First-principles data

We ran LDA on 2H-molybdenum diselenide (No. 194) and found that its computed widest gap near the Fermi level is 0.707 eV and its computed gap between filled and empty levels is 0.707 eV. Experiment gives MoSe2 (P63/mmc) a band gap of 1.1 eV (2H, indirect).
When a (010)-oriented Se3 Ti2 surface (No. 11) (3.5 Å film) is calculated with LDA, the work function is 4.95 eV.
We ran M06-SX on a Cl_Br center (5-fold site) in Br4 Fe1 Na2 (No. 65) (6.25% Cl) (remark: doubtful: the run may have ended in a false, metastable or unconverged electronic or spin state) and found that its computed widest gap near the Fermi level is 4.133 eV and its computed gap between filled and empty levels is 4.133 eV.
We ran r2SCAN+D3(BJ) on Ba5Mg (C2/m) and found that its energy of formation is 0.02 eV/atom.
When PtAgCu2 (P4/mmm) is calculated with r2SCAN+SOC (remark: doubtful: it includes the strain energy of another functional's geometry), the energy of formation is -0.05 eV/atom.
We ran GGA-PBEsol on ScAg2In4 (P4/mmm) and found that its density of states within about 0.4 eV of the Fermi level is 0.357 states/eV per atom.
When Cu5Au3In (Imm2) is calculated with r²SCAN, the density is 12.89 g/cm³, the mean distance to the nearest neighbour is 2.631 Å, the lattice constant a is 3.687 Å, the lattice constant b is 8.519 Å, the lattice constant c is 8.397 Å and the mean distance from Cu to its 12 nearest neighbours is 2.734 Å.
When Ni2 Pd1 (No. 71) is calculated with WC, the density of states within about 0.4 eV of the Fermi level is 1.472 states/eV per atom, the spin polarisation near the Fermi level is -62.50 % and the largest spin moment on one atom is 0.747 μB.
When a Ga_Al center in LAO (LaAlO3) (No. 74) (1 in 12) is calculated with r2SCAN+SOC, the substitution energy is 3.37 eV.
When AgCu2BiSe4 (Fmm2) is calculated with HISS, the volume is 24.9 Å³/atom.
We ran r2SCAN+rVV10 on a Ni_In center in indium(III) nitride (InN) (No. 216) (12.5% Ni) and found that its net spin moment of the cell is 3 μB and its largest spin moment on one atom is 1.779 μB.
When a (10-11)-oriented Cu2 Hf1 surface (No. 191) (15.6 Å film) is calculated with r2SCAN+SOC (remark: doubtful: it includes the strain energy of another functional's geometry), the surface energy is 1.80 J/m2.
When a neutral Al_Pt center in Al2 La1 Pd1 Pt1 (No. 129) (30-atom cell) is calculated with HSE, the density of states within about 0.4 eV of the Fermi level is 0.510 states/eV per atom.
We ran EAM (force field) on the (11-20) surface of Pt2Cu3Al2 (R3m) (5.5 Å film) and found that its surface energy is 1.96 J/m2.
When a Nb_Ti center in Mo2 O6 Ti1 V1 (No. 146) (1 in 4) is calculated with PBEsol+DMFT, the largest lasting moment of a d shell in the paramagnet is 2.069 μB and the largest instantaneous moment of a d shell is 2.474 μB.
When a neutral Vac_As center in As6 Mg4 Rh7 (No. 229) (34-atom cell) is calculated with r²SCAN, the density of states within about 0.4 eV of the Fermi level is 0.337 states/eV per atom.